Calculated properties

PBEsol on HSE06 geometries gives the Y_Hf–Cu_i center in m-hafnium dioxide (charge +1, spin 1/2, about C1 symmetry, nucleus: Hf with 7 O at 2.05 to 2.20 Å and 1 Cu at 2.55 Å, 2.55 Å from the atom with the most spin) (remark: hardly checked against measurements for such a metal; the isotropic part lacks core polarization) an isotropic component of the ¹⁷⁷Hf hyperfine tensor of -5.38 MHz and a dipolar ¹⁷⁷Hf hyperfine coupling constant T (A∥ = a_iso + 2T) of -0.22 MHz.
DD-PBE0 on HSE06 geometries predicts that F on O's site next to La on Hf's site in HfZrO4 (Pc) (polar orthorhombic phase, Hf and Zr in alternate (001) planes, charge -1, spin 1/2, on the O site with 1 Hf and 2 Zr at a mean 2.11 Å, about C1 symmetry, nucleus: Hf with 7 O at 2.05 to 2.25 Å, 3.21 Å from the atom with the most spin) (remark: hardly checked against measurements for such a metal; the isotropic part lacks core polarization) has an isotropic component of the ¹⁷⁷Hf hyperfine tensor of -6.61 MHz and a dipolar ¹⁷⁷Hf hyperfine coupling constant T (A∥ = a_iso + 2T) of 3.89 MHz.